Simulation summary

* polar orthorhombic (Pca21) HfO2 with Ca on 3.12% of the cation sites and compensating vacancies on 1.56% of the O sites, (001) film, 0% biaxial strain, Hf31CaO63 SQS cell, homogeneous polarization switching via Pbcm with O crossing the cation planes: HSE06 on r2SCAN+rVV10 geometries (remark: not checked against measurements) switching barrier Eb 196.7 meV per formula unit
* wurtzite Al0.67Sc0.33N containing 2.08 at.% boron relative to total cations, zero external stress, single Al31Sc16BN48 SQS cell, lowest-lying free (unconstrained) switching path found, 48-f.u. cell: r2SCAN+rVV10 (remark: not checked against measurements) switching barrier Eb 55.1 meV per formula unit
* polar orthorhombic (Pca21) ZrO2 with Sr on 3.12% of the cation sites and compensating vacancies on 1.56% of the O sites, (001)-oriented film at +2% epitaxial strain, biaxial, one Zr31SrO63 special quasirandom structure, uniform switching through the t-phase: r2SCAN+rVV10 (remark: not checked against measurements; the tetragonal structure is no minimum here, so the path may pass by others) switching barrier Eb 35.5 meV per formula unit, relative energy of the reversed state (initial state = 0, dopants not redistributed) 19.0 meV per formula unit, Psp (half the switching charge along c) 40.7 μC/cm²
* polar orthorhombic (Pca21) ZrO2, (001) film at +1% biaxial strain, uniform polarization reversal with oxygen crossing the cation planes, through Pbcm: HSE06 on r2SCAN+rVV10 geometries (remark: not checked against measurements) switching barrier Eb 172.7 meV per formula unit